Computed values

Cu9Be4AuSi4B2S20 (I-4) / HSE06 / calculated band gap 2.9 eV
AuTa3O8 (Ibam) / HSE06 / calculated band gap 2.7 eV
ordered Ag3Sn4.5Ge0.5P6 (I-4) / r²SCANh / calculated band gap 1.0 eV
Pb4PoTe3 (Pm-3m) / HSE06 (remark: without spin-orbit coupling) / calculated band gap 0.7 eV
ZnGaAlGeN4 (I-4) / HSE06 / calculated band gap 3.4 eV
Cs5SnAs2P (P2_1/c) / HSE06 / calculated band gap 1.3 eV
Hg6TeO6F6 (R-3) / HSE06 / calculated band gap 1.1 eV
ScCr(BO3)2 (R-3) / HSE06 / calculated band gap 4.6 eV
PbV4O12 (Pbcn) / HSE06 / calculated band gap 2.5 eV
Ti2V2W3Zn (P4mm) / r2SCAN / calculated band gap 0.0 eV
VB2O4 (Cc) / r²SCAN+U / calculated band gap 1.9 eV
KGeSb (Pnma) / HSE06 / calculated band gap 1.6 eV
Ag3InGa2Se6 (I-4) / HSE06 / calculated band gap 1.3 eV
Ga2TiO5 (Pnma) / HSE06 / calculated band gap 4.3 eV
RbAgSiTe3 (P2_13) / HSE06 / calculated band gap 2.0 eV
ThZr3O8 (P-42m) / G0W0 with spin-orbit coupling / calculated band gap 5.4 eV